amorphous Al₂O₃ with a surface OH density of 7.2 nm⁻², reacted HBr (split into Br (with no bond to the surface) and H (on O)), at a coverage of 0.90/nm²; r2SCAN on r2SCAN+rVV10 geometries (remark: one small patch, and a learned potential made the glass; the surface is metastable, as it has a lower form; other products may be lower); change in vacuum level on adsorption (after minus before): 0.04 eV
clean m-HfO₂(001), reacted EtSH (split into C2H5S (on Hf) and H (on O)), at a coverage of 0.95/nm²; r2SCAN on r2SCAN+rVV10 geometries (remark: the surface is metastable, as it has a lower form; other products may be lower); change in vacuum level on adsorption (after minus before): -0.49 eV
α-cristobalite SiO₂(101) surface with 4.9 single silanol groups per nm², reacted GeH2 (turned into GeH3O (with OH from the slab, on Si)), at a coverage of 0.61/nm²; r2SCAN on r2SCAN+rVV10 geometries (remark: other products may be lower); change in vacuum level on adsorption (after minus before): 0.02 eV
β-Si₃N₄ (0001) with surface densities of 6.0 nm⁻² for NH₂ and 6.0 nm⁻² for NH, adsorbed product of the step N-GaEt2* + NH3 → N-GaEt(NH2)* + C2H6 (earlier: GaEt3 binds at N-H and loses Et as C2H6), at a coverage of 0.67/nm²; r2SCAN on r2SCAN+rVV10 geometries (remark: the product may have lower forms); change in vacuum level on adsorption (after minus before): 0.29 eV
clean Si(100)-p(2×2) with buckled dimers, intact adsorbed GaEt3, at a coverage of 0.85/nm²; r2SCAN on r2SCAN+rVV10 geometries (remark: at best metastable, as a reacted form is lower); change in vacuum level on adsorption (after minus before): -0.24 eV
bare amorphous InGaZnO4, intact adsorbed HfCp(NMe2)3, coverage 0.86 per nm²; r2SCAN on r2SCAN+rVV10 geometries (remark: one small patch, and a learned potential made the glass); change in vacuum level on adsorption (after minus before): -1.33 eV